Relaxed structures from a DFT study of Fe on B's site in BN (F-43m)

They can include metastable forms and reference structures, such as a clean host or a free molecule. Learned potentials proposed many of the starting structures, and made any amorphous part.

A periodic cell (B107FeN108, charge -1, net moment 4 μB), relaxed in HSE06:
216
Lattice="0 10.8294 0 -10.8294 0 0 0 0 10.8294" pbc="T T T"
B -7.221 0 -0.001
B -3.607 0 -0.001
Fe 0 -0.001 -0.001
B -9 1.829 0.033
B -5.414 1.806 -0.001
B -7.207 3.622 0.004
B 0 3.608 -0.001
B -9.023 5.415 -0.001
B -5.414 5.415 -0.001
B -1.806 5.415 -0.001
B -3.622 7.207 0.004
B 0 7.222 -0.001
B -5.414 9.023 -0.001
B -1.829 9 0.033
N -6.314 0.905 0.904
N -2.712 0.899 0.9
N -8.086 2.743 0.908
N -4.514 2.711 0.902
N -0.899 2.712 0.9
N -9.924 4.515 0.904
N -6.309 4.52 0.903
N -2.711 4.514 0.902
N -8.118 6.314 0.902
N -4.52 6.309 0.903
N -0.905 6.314 0.904
N -9.93 8.117 0.9
N -6.315 8.118 0.902
N -2.743 8.086 0.908
N -8.117 9.93 0.9
N -4.515 9.924 0.904
N -9.774 1.055 1.066
N -1.055 9.774 1.066
B -8.994 0.033 1.836
B -5.414 0 1.805
B -10.796 1.835 1.836
B -7.206 1.814 1.814
B -3.607 1.802 1.801
B -9.015 3.623 1.814
B -5.411 3.612 1.806
B -1.801 3.607 1.801
B -7.217 5.418 1.806
B -3.612 5.412 1.806
B 0 5.415 1.805
B -9.027 7.222 1.801
B -5.417 7.217 1.806
B -1.814 7.207 1.814
B -7.222 9.028 1.801
B -3.622 9.015 1.814
B -0.033 8.994 1.837
B -1.835 10.796 1.836
N -8.082 0.908 2.747
N -4.515 0.903 2.71
N -0.901 0.901 2.716
N -9.921 2.747 2.747
N -6.309 2.714 2.713
N -2.707 2.706 2.706
N -8.115 4.52 2.713
N -4.512 4.512 2.709
N -0.903 4.515 2.71
N -9.926 6.314 2.71
N -6.317 6.317 2.709
N -2.714 6.308 2.713
N -8.123 8.122 2.706
N -4.521 8.115 2.713
N -0.909 8.082 2.747
N -9.928 9.928 2.716
N -6.314 9.926 2.71
N -2.747 9.92 2.747
B -7.205 0.004 3.624
B 0 0 3.61
B -9.014 1.815 3.623
B -5.411 1.807 3.611
B -1.802 1.802 3.608
B -10.825 3.624 3.624
B -7.215 3.614 3.612
B -3.608 3.608 3.607
B -9.022 5.418 3.611
B -5.414 5.415 3.61
B -1.807 5.411 3.611
B -7.221 7.221 3.607
B -3.613 7.216 3.612
B -0.004 7.205 3.624
B -9.027 9.027 3.608
B -5.418 9.022 3.611
B -1.815 9.014 3.623
B -3.624 10.825 3.624
N -9.924 0.905 4.516
N -6.308 0.904 4.52
N -2.712 0.904 4.515
N -8.114 2.715 4.52
N -4.512 2.71 4.511
N -0.904 2.712 4.515
N -9.925 4.521 4.52
N -6.315 4.514 4.513
N -2.71 4.512 4.511
N -8.119 6.317 4.511
N -4.514 6.315 4.513
N -0.904 6.308 4.52
N -9.925 8.117 4.515
N -6.317 8.119 4.511
N -2.715 8.114 4.52
N -8.117 9.925 4.515
N -4.521 9.925 4.52
N -0.905 9.924 4.516
B -9.022 0 5.414
B -5.414 0 5.414
B -1.807 0 5.414
B -7.216 1.807 5.417
B -3.613 1.807 5.411
B 0 1.807 5.414
B -9.022 3.613 5.417
B -5.414 3.611 5.414
B -1.807 3.613 5.411
B -7.218 5.415 5.414
B -3.611 5.415 5.414
B 0 5.415 5.414
B -9.022 7.216 5.411
B -5.414 7.218 5.414
B -1.807 7.216 5.417
B -7.216 9.022 5.411
B -3.613 9.022 5.417
B 0 9.022 5.414
N -8.117 0.904 6.313
N -4.521 0.904 6.308
N -0.905 0.905 6.312
N -9.925 2.712 6.313
N -6.317 2.71 6.317
N -2.715 2.715 6.307
N -8.119 4.512 6.317
N -4.514 4.514 6.314
N -0.904 4.521 6.308
N -9.925 6.308 6.308
N -6.315 6.315 6.314
N -2.71 6.317 6.317
N -8.114 8.114 6.307
N -4.512 8.119 6.317
N -0.904 8.117 6.313
N -9.924 9.924 6.312
N -6.308 9.925 6.308
N -2.712 9.925 6.313
B -3.624 0.004 7.204
B 0 0 7.218
B -9.027 1.802 7.219
B -5.418 1.807 7.216
B -1.815 1.815 7.204
B -7.221 3.608 7.22
B -3.613 3.614 7.215
B -0.004 3.624 7.204
B -9.022 5.411 7.216
B -5.414 5.415 7.218
B -1.807 5.418 7.216
B -10.825 7.205 7.204
B -7.215 7.216 7.215
B -3.608 7.221 7.22
B -9.014 9.014 7.204
B -5.411 9.022 7.216
B -1.802 9.027 7.219
B -7.205 10.825 7.204
N -9.928 0.901 8.112
N -6.314 0.903 8.117
N -2.747 0.908 8.08
N -8.123 2.706 8.122
N -4.521 2.714 8.115
N -0.908 2.747 8.08
N -9.926 4.515 8.117
N -6.317 4.512 8.119
N -2.714 4.52 8.114
N -8.115 6.308 8.114
N -4.512 6.317 8.119
N -0.903 6.314 8.117
N -9.921 8.082 8.08
N -6.309 8.115 8.114
N -2.707 8.122 8.122
N -8.082 9.92 8.08
N -4.515 9.926 8.117
N -0.901 9.928 8.112
B -5.414 0 9.022
B -1.835 0.033 8.991
B -7.222 1.801 9.027
B -3.622 1.814 9.014
B -0.033 1.835 8.991
B -9.028 3.607 9.027
B -5.418 3.612 9.022
B -1.814 3.623 9.013
B -7.217 5.411 9.022
B -3.612 5.418 9.022
B 0 5.415 9.022
B -9.015 7.207 9.014
B -5.411 7.217 9.022
B -1.801 7.222 9.027
B -10.796 8.994 8.991
B -7.206 9.015 9.013
B -3.607 9.028 9.027
B -8.994 10.796 8.991
N -1.055 1.055 9.762
N -9.774 9.774 9.762
N -8.117 0.899 9.928
N -4.515 0.905 9.923
N -9.93 2.712 9.928
N -6.315 2.711 9.925
N -2.743 2.743 9.92
N -8.118 4.514 9.925
N -4.52 4.52 9.924
N -0.905 4.515 9.923
N -9.924 6.314 9.923
N -6.309 6.309 9.924
N -2.711 6.315 9.925
N -8.086 8.086 9.92
N -4.514 8.118 9.925
N -0.899 8.117 9.928
N -6.314 9.924 9.923
N -2.712 9.93 9.928
B -1.829 1.829 10.795
B -3.622 3.622 10.824
B -7.207 7.207 10.824
B -9 9 10.795
